Relaxed structures from a DFT study of the solute Pd on the (111) surface of Cu (Fm-3m); unreconstructed, with the B step (close-packed, with a triangular microfacet), on the vicinal (332) surface with terraces 11.7 Å wide, one Pd per 7.6 Å of step

They can include metastable forms, forms that only their symmetry keeps from distorting, and reference structures, such as a clean host or a free molecule. Many lattices were held, and may come from another functional.

A slab (80 Cu and 1 Pd atoms), relaxed in PBEsol with the first 39 atoms held:
81
Lattice="7.5721 0 0 0 11.8387 0 0 0 23.9" pbc="T T F"
Cu 1.262 7.534 5.503
Cu 3.786 7.534 5.503
Cu 6.31 7.534 5.503
Cu 0 9.686 5.884
Cu 2.524 9.686 5.884
Cu 5.048 9.686 5.884
Cu 1.262 0 6.264
Cu 3.786 0 6.264
Cu 6.31 0 6.264
Cu 0 2.152 6.645
Cu 2.524 2.152 6.645
Cu 5.048 2.152 6.645
Cu 1.262 4.305 7.025
Cu 3.786 4.305 7.025
Cu 6.31 4.305 7.025
Cu 0 6.457 7.406
Cu 2.524 6.457 7.406
Cu 5.048 6.457 7.406
Cu 1.262 8.61 7.786
Cu 3.786 8.61 7.786
Cu 6.31 8.61 7.786
Cu 0 10.762 8.167
Cu 2.524 10.762 8.167
Cu 5.048 10.762 8.167
Cu 1.262 1.076 8.547
Cu 3.786 1.076 8.547
Cu 6.31 1.076 8.547
Cu 0 3.229 8.928
Cu 2.524 3.229 8.928
Cu 5.048 3.229 8.928
Cu 1.262 5.381 9.308
Cu 3.786 5.381 9.308
Cu 6.31 5.381 9.308
Cu 0 7.534 9.689
Cu 2.524 7.534 9.689
Cu 5.048 7.534 9.689
Cu 1.262 9.686 10.069
Cu 3.786 9.686 10.069
Cu 6.31 9.686 10.069
Cu 0 -0.001 10.432
Cu 2.522 11.835 10.435
Cu 5.05 11.835 10.435
Cu 1.26 2.154 10.805
Cu 3.786 2.154 10.802
Cu 6.312 2.154 10.805
Cu 0 4.314 11.182
Cu 2.524 4.313 11.181
Cu 5.048 4.313 11.181
Cu 1.264 6.449 11.58
Cu 6.308 6.449 11.58
Cu 3.786 6.456 11.581
Cu 0 8.585 11.962
Cu 2.521 8.595 11.971
Cu 5.051 8.595 11.971
Cu 1.269 10.761 12.328
Cu 3.786 10.755 12.326
Cu 6.303 10.761 12.328
Cu 0 1.073 12.698
Cu 2.524 1.079 12.688
Cu 5.048 1.079 12.688
Cu 1.262 3.244 13.05
Cu 3.786 3.244 13.048
Cu 6.31 3.244 13.05
Cu 0 5.428 13.498
Cu 2.529 5.428 13.498
Cu 5.043 5.428 13.498
Cu 1.28 7.52 13.893
Cu 6.292 7.52 13.893
Cu 3.786 7.552 13.884
Cu 2.553 9.7 14.235
Cu 5.019 9.7 14.235
Pd 0 9.689 14.295
Cu 1.283 0.032 14.599
Cu 3.786 0.009 14.582
Cu 6.289 0.032 14.599
Cu 0 2.139 14.946
Cu 2.527 2.143 14.943
Cu 5.045 2.143 14.943
Cu 1.264 4.25 15.246
Cu 6.308 4.25 15.246
Cu 3.786 4.251 15.251

A slab (80 Cu and 1 Pd atoms), relaxed in PBEsol with the first 39 atoms held:
81
Lattice="7.5721 0 0 0 11.8387 0 0 0 23.9" pbc="T T F"
Cu 1.262 7.534 5.503
Cu 3.786 7.534 5.503
Cu 6.31 7.534 5.503
Cu 0 9.686 5.884
Cu 2.524 9.686 5.884
Cu 5.048 9.686 5.884
Cu 1.262 0 6.264
Cu 3.786 0 6.264
Cu 6.31 0 6.264
Cu 0 2.152 6.645
Cu 2.524 2.152 6.645
Cu 5.048 2.152 6.645
Cu 1.262 4.305 7.025
Cu 3.786 4.305 7.025
Cu 6.31 4.305 7.025
Cu 0 6.457 7.406
Cu 2.524 6.457 7.406
Cu 5.048 6.457 7.406
Cu 1.262 8.61 7.786
Cu 3.786 8.61 7.786
Cu 6.31 8.61 7.786
Cu 0 10.762 8.167
Cu 2.524 10.762 8.167
Cu 5.048 10.762 8.167
Cu 1.262 1.076 8.547
Cu 3.786 1.076 8.547
Cu 6.31 1.076 8.547
Cu 0 3.229 8.928
Cu 2.524 3.229 8.928
Cu 5.048 3.229 8.928
Cu 1.262 5.381 9.308
Cu 3.786 5.381 9.308
Cu 6.31 5.381 9.308
Cu 0 7.534 9.689
Cu 2.524 7.534 9.689
Cu 5.048 7.534 9.689
Cu 1.262 9.686 10.069
Cu 3.786 9.686 10.069
Cu 6.31 9.686 10.069
Cu 0 0 10.431
Cu 2.524 0 10.432
Cu 5.049 0 10.432
Cu 1.264 2.156 10.805
Cu 3.786 2.161 10.806
Cu 6.308 2.156 10.805
Cu 0 4.309 11.184
Cu 2.523 4.318 11.194
Cu 5.049 4.318 11.194
Cu 1.276 6.466 11.575
Cu 3.786 6.454 11.593
Cu 6.296 6.466 11.575
Cu 0 8.597 11.966
Cu 2.525 8.604 11.961
Cu 5.047 8.604 11.961
Cu 1.262 10.757 12.323
Cu 3.786 10.76 12.319
Cu 6.31 10.757 12.323
Cu 0 1.073 12.69
Cu 2.526 1.073 12.69
Cu 5.046 1.073 12.69
Cu 1.274 3.227 13.067
Cu 3.786 3.246 13.063
Cu 6.298 3.227 13.067
Cu 2.55 5.447 13.541
Cu 5.022 5.447 13.541
Pd 0 5.454 13.572
Cu 1.283 7.614 13.897
Cu 3.786 7.586 13.885
Cu 6.289 7.614 13.897
Cu 0 9.717 14.225
Cu 2.528 9.721 14.224
Cu 5.044 9.721 14.224
Cu 1.261 11.834 14.582
Cu 3.786 11.833 14.583
Cu 6.311 11.834 14.582
Cu 0 2.11 14.954
Cu 2.529 2.1 14.956
Cu 5.044 2.1 14.956
Cu 1.293 4.184 15.314
Cu 3.786 4.205 15.278
Cu 6.279 4.184 15.314

A slab (80 Cu and 1 Pd atoms), relaxed in PBEsol with the first 39 atoms held:
81
Lattice="7.5721 0 0 0 11.8387 0 0 0 23.9" pbc="T T F"
Cu 1.262 7.534 5.503
Cu 3.786 7.534 5.503
Cu 6.31 7.534 5.503
Cu 0 9.686 5.884
Cu 2.524 9.686 5.884
Cu 5.048 9.686 5.884
Cu 1.262 0 6.264
Cu 3.786 0 6.264
Cu 6.31 0 6.264
Cu 0 2.152 6.645
Cu 2.524 2.152 6.645
Cu 5.048 2.152 6.645
Cu 1.262 4.305 7.025
Cu 3.786 4.305 7.025
Cu 6.31 4.305 7.025
Cu 0 6.457 7.406
Cu 2.524 6.457 7.406
Cu 5.048 6.457 7.406
Cu 1.262 8.61 7.786
Cu 3.786 8.61 7.786
Cu 6.31 8.61 7.786
Cu 0 10.762 8.167
Cu 2.524 10.762 8.167
Cu 5.048 10.762 8.167
Cu 1.262 1.076 8.547
Cu 3.786 1.076 8.547
Cu 6.31 1.076 8.547
Cu 0 3.229 8.928
Cu 2.524 3.229 8.928
Cu 5.048 3.229 8.928
Cu 1.262 5.381 9.308
Cu 3.786 5.381 9.308
Cu 6.31 5.381 9.308
Cu 0 7.534 9.689
Cu 2.524 7.534 9.689
Cu 5.048 7.534 9.689
Cu 1.262 9.686 10.069
Cu 3.786 9.686 10.069
Cu 6.31 9.686 10.069
Cu 0.001 11.837 10.434
Cu 2.523 11.837 10.434
Cu 5.048 11.837 10.434
Cu 1.262 2.16 10.812
Cu 3.785 2.156 10.805
Cu 6.311 2.156 10.805
Cu 0 4.314 11.183
Cu 2.524 4.314 11.183
Cu 5.048 4.315 11.184
Cu 1.262 6.455 11.58
Cu 3.785 6.452 11.583
Cu 6.311 6.452 11.583
Cu 0 8.595 11.962
Cu 2.524 8.595 11.962
Cu 5.048 8.593 11.962
Cu 1.262 10.755 12.325
Cu 3.787 10.753 12.324
Cu 6.309 10.753 12.324
Cu 0 1.077 12.689
Cu 2.524 1.077 12.689
Cu 5.048 1.077 12.689
Cu 3.785 3.25 13.054
Cu 6.311 3.25 13.054
Cu 1.262 3.257 13.07
Cu 5.048 5.447 13.505
Cu 2.531 5.45 13.498
Cu 7.565 5.45 13.498
Cu 1.262 7.567 13.883
Cu 3.786 7.567 13.88
Cu 6.31 7.567 13.88
Cu 0 9.701 14.222
Cu 2.524 9.701 14.222
Cu 5.048 9.701 14.221
Cu 1.262 11.83 14.577
Cu 3.786 11.833 14.576
Cu 6.31 11.833 14.576
Cu 2.532 2.112 14.942
Cu 5.048 2.122 14.937
Cu 7.565 2.112 14.942
Cu 3.815 4.245 15.254
Cu 6.281 4.245 15.254
Pd 1.262 4.286 15.376

A slab (81 Cu and 1 Pd atoms), relaxed in PBEsol with the first 39 atoms held:
82
Lattice="7.5721 0 0 0 11.8387 0 0 0 23.9" pbc="T T F"
Cu 1.262 7.534 5.503
Cu 3.786 7.534 5.503
Cu 6.31 7.534 5.503
Cu 0 9.686 5.884
Cu 2.524 9.686 5.884
Cu 5.048 9.686 5.884
Cu 1.262 0 6.264
Cu 3.786 0 6.264
Cu 6.31 0 6.264
Cu 0 2.152 6.645
Cu 2.524 2.152 6.645
Cu 5.048 2.152 6.645
Cu 1.262 4.305 7.025
Cu 3.786 4.305 7.025
Cu 6.31 4.305 7.025
Cu 0 6.457 7.406
Cu 2.524 6.457 7.406
Cu 5.048 6.457 7.406
Cu 1.262 8.61 7.786
Cu 3.786 8.61 7.786
Cu 6.31 8.61 7.786
Cu 0 10.762 8.167
Cu 2.524 10.762 8.167
Cu 5.048 10.762 8.167
Cu 1.262 1.076 8.547
Cu 3.786 1.076 8.547
Cu 6.31 1.076 8.547
Cu 0 3.229 8.928
Cu 2.524 3.229 8.928
Cu 5.048 3.229 8.928
Cu 1.262 5.381 9.308
Cu 3.786 5.381 9.308
Cu 6.31 5.381 9.308
Cu 0 7.534 9.689
Cu 2.524 7.534 9.689
Cu 5.048 7.534 9.689
Cu 1.262 9.686 10.069
Cu 3.786 9.686 10.069
Cu 6.31 9.686 10.069
Cu -0.001 11.834 10.438
Cu 2.524 11.834 10.438
Cu 5.049 11.834 10.438
Cu 1.262 2.151 10.803
Cu 3.786 2.151 10.803
Cu 6.31 2.158 10.81
Cu 0.002 4.316 11.191
Cu 2.524 4.31 11.184
Cu 5.046 4.316 11.191
Cu 1.256 6.457 11.572
Cu 3.792 6.457 11.572
Cu 6.31 6.452 11.595
Cu 0.001 8.597 11.963
Cu 2.524 8.6 11.958
Cu 5.047 8.597 11.963
Cu 1.265 10.75 12.335
Cu 3.783 10.75 12.335
Cu 6.31 10.752 12.329
Cu 2.524 1.074 12.692
Cu 5.05 1.075 12.691
Cu 7.57 1.075 12.691
Cu 1.257 3.238 13.056
Cu 3.791 3.238 13.056
Cu 6.31 3.257 13.06
Cu 2.524 5.401 13.431
Cu -0.001 5.447 13.523
Cu 5.049 5.447 13.523
Cu 1.242 7.586 13.88
Cu 3.806 7.586 13.88
Cu 6.31 7.577 13.882
Cu 5.051 9.712 14.233
Cu 7.569 9.712 14.233
Cu 2.524 9.695 14.255
Cu 1.263 -0.001 14.583
Cu 3.785 -0.001 14.583
Cu 6.31 0.003 14.581
Cu 0.005 2.134 14.939
Cu 2.524 2.128 14.941
Cu 5.043 2.134 14.939
Cu 1.259 4.247 15.289
Cu 3.789 4.247 15.289
Cu 6.31 4.239 15.263
Pd 2.524 6.402 15.691

A slab (81 Cu and 1 Pd atoms), relaxed in PBEsol with the first 39 atoms held:
82
Lattice="7.5721 0 0 0 11.8387 0 0 0 23.9" pbc="T T F"
Cu 1.262 7.534 5.503
Cu 3.786 7.534 5.503
Cu 6.31 7.534 5.503
Cu 0 9.686 5.884
Cu 2.524 9.686 5.884
Cu 5.048 9.686 5.884
Cu 1.262 0 6.264
Cu 3.786 0 6.264
Cu 6.31 0 6.264
Cu 0 2.152 6.645
Cu 2.524 2.152 6.645
Cu 5.048 2.152 6.645
Cu 1.262 4.305 7.025
Cu 3.786 4.305 7.025
Cu 6.31 4.305 7.025
Cu 0 6.457 7.406
Cu 2.524 6.457 7.406
Cu 5.048 6.457 7.406
Cu 1.262 8.61 7.786
Cu 3.786 8.61 7.786
Cu 6.31 8.61 7.786
Cu 0 10.762 8.167
Cu 2.524 10.762 8.167
Cu 5.048 10.762 8.167
Cu 1.262 1.076 8.547
Cu 3.786 1.076 8.547
Cu 6.31 1.076 8.547
Cu 0 3.229 8.928
Cu 2.524 3.229 8.928
Cu 5.048 3.229 8.928
Cu 1.262 5.381 9.308
Cu 3.786 5.381 9.308
Cu 6.31 5.381 9.308
Cu 0 7.534 9.689
Cu 2.524 7.534 9.689
Cu 5.048 7.534 9.689
Cu 1.262 9.686 10.069
Cu 3.786 9.686 10.069
Cu 6.31 9.686 10.069
Cu 2.525 0.002 10.43
Cu 5.048 0 10.439
Cu 7.571 0.002 10.43
Cu 1.262 2.157 10.803
Cu 3.789 2.15 10.813
Cu 6.307 2.15 10.813
Cu 0.002 4.313 11.187
Cu 2.522 4.313 11.187
Cu 5.048 4.311 11.183
Cu 3.785 6.449 11.579
Cu 6.311 6.449 11.579
Cu 1.262 6.46 11.598
Cu 0.002 8.593 11.963
Cu 2.522 8.593 11.963
Cu 5.048 8.595 11.969
Cu 1.262 10.758 12.316
Cu 3.786 10.757 12.325
Cu 6.31 10.757 12.325
Cu 0 1.073 12.695
Cu 2.524 1.073 12.695
Cu 5.048 1.058 12.725
Cu 1.262 3.243 13.054
Cu 3.789 3.243 13.051
Cu 6.307 3.243 13.051
Cu 0.003 5.443 13.506
Cu 2.521 5.443 13.506
Cu 5.048 5.434 13.499
Cu 3.791 7.546 13.876
Cu 6.305 7.546 13.876
Cu 1.262 7.571 13.94
Cu 2.565 9.681 14.2
Cu 5.048 9.695 14.219
Cu 7.531 9.681 14.2
Cu 1.262 0.039 14.587
Cu 3.777 11.822 14.626
Cu 6.319 11.822 14.626
Cu 2.528 2.142 14.942
Cu 7.568 2.142 14.942
Cu 5.048 2.122 14.953
Cu 3.789 4.245 15.245
Cu 6.307 4.245 15.245
Cu 1.262 4.252 15.25
Pd 1.262 10.061 16.213

A slab (81 Cu and 1 Pd atoms), relaxed in PBEsol with the first 39 atoms held:
82
Lattice="7.5721 0 0 0 11.8387 0 0 0 23.9" pbc="T T F"
Cu 1.262 7.534 5.503
Cu 3.786 7.534 5.503
Cu 6.31 7.534 5.503
Cu 0 9.686 5.884
Cu 2.524 9.686 5.884
Cu 5.048 9.686 5.884
Cu 1.262 0 6.264
Cu 3.786 0 6.264
Cu 6.31 0 6.264
Cu 0 2.152 6.645
Cu 2.524 2.152 6.645
Cu 5.048 2.152 6.645
Cu 1.262 4.305 7.025
Cu 3.786 4.305 7.025
Cu 6.31 4.305 7.025
Cu 0 6.457 7.406
Cu 2.524 6.457 7.406
Cu 5.048 6.457 7.406
Cu 1.262 8.61 7.786
Cu 3.786 8.61 7.786
Cu 6.31 8.61 7.786
Cu 0 10.762 8.167
Cu 2.524 10.762 8.167
Cu 5.048 10.762 8.167
Cu 1.262 1.076 8.547
Cu 3.786 1.076 8.547
Cu 6.31 1.076 8.547
Cu 0 3.229 8.928
Cu 2.524 3.229 8.928
Cu 5.048 3.229 8.928
Cu 1.262 5.381 9.308
Cu 3.786 5.381 9.308
Cu 6.31 5.381 9.308
Cu 0 7.534 9.689
Cu 2.524 7.534 9.689
Cu 5.048 7.534 9.689
Cu 1.262 9.686 10.069
Cu 3.786 9.686 10.069
Cu 6.31 9.686 10.069
Cu 0 0 10.429
Cu 2.529 11.835 10.436
Cu 5.043 11.835 10.436
Cu 1.263 2.155 10.802
Cu 3.786 2.154 10.805
Cu 6.309 2.155 10.802
Cu 0 4.308 11.187
Cu 2.523 4.311 11.189
Cu 5.049 4.311 11.189
Cu 1.263 6.449 11.58
Cu 6.309 6.449 11.58
Cu 3.786 6.454 11.582
Cu 0 8.592 11.957
Cu 2.52 8.599 11.976
Cu 5.052 8.599 11.976
Cu 1.265 10.755 12.319
Cu 6.307 10.755 12.319
Cu 3.786 10.745 12.356
Cu 0 1.076 12.685
Cu 2.525 1.076 12.689
Cu 5.047 1.076 12.689
Cu 1.258 3.232 13.06
Cu 3.786 3.248 13.054
Cu 6.314 3.232 13.06
Cu 0 5.429 13.498
Cu 2.525 5.437 13.504
Cu 5.047 5.437 13.504
Cu 1.266 7.542 13.875
Cu 6.306 7.542 13.875
Cu 3.786 7.565 13.885
Cu 0 9.648 14.188
Cu 2.511 9.697 14.266
Cu 5.061 9.697 14.266
Cu 1.305 0.025 14.571
Cu 3.786 0.004 14.59
Cu 6.267 0.025 14.571
Cu 2.531 2.143 14.946
Cu 5.041 2.143 14.946
Cu 0 2.104 14.983
Cu 1.26 4.24 15.248
Cu 6.312 4.24 15.248
Cu 3.786 4.253 15.252
Pd 0 10.796 16.32
